Computed values

DFT (r2SCAN) run on orthorhombic Co4CN in No. 43 (remark: doubtful: it includes the strain energy of another functional's geometry) finished: formation energy from the elements = 0.17 eV/atom
DFT (PBEsol) run on rhombohedral manganese gallium germanide Mn4GaGe3 in No. 146, +1.2% biaxial strain in the (10-10) plane finished: net spin moment = 0.85 Bohr magnetons per atom
rVV10 run on FePt2Pd in Pmmm, on the lattice of FePt2Ni finished: near-Fermi-level density of states (DOS, window half-width ≈ 0.2 eV) = 1.002 states/eV per atom, average Fermi velocity = 3.525 10⁵ m/s, spin polarisation near the Fermi level = 3.06 %, maximum local spin moment = 2.987 μ_B, E_MAE (easy axis > 0) = -0.371 meV atom⁻¹, magneto-crystalline anisotropy energy (MAE) per volume (positive values favour an easy axis) = -4.235 MJ/m³
SevenNet-0 (machine-learned potential) run on rhombohedral intermetallic W6Cu7 in No. 166, +2% uniaxial strain along [1-100] finished: volume per atom = 13.3 Å³/atom
MACE-MPA-0 (machine-learned potential) run on CeNiCd in P-62m finished: K0 = 71 GPa
DFT (LDA) run on moissanite-6H (SiC) finished: CBM effective mass = 0.50 m_0 [expt.: electron mass 0.69 m_e (6H)]
DFT (PBEsol) run on tetragonal intermetallic Y2TaNbPb2 in No. 115 finished: volume per atom = 23.7 Å³/atom
DFT (r2SCAN) run on orthorhombic Mg2Zn3Se4Te in No. 44 finished: volume per atom = 25.3 Å³/atom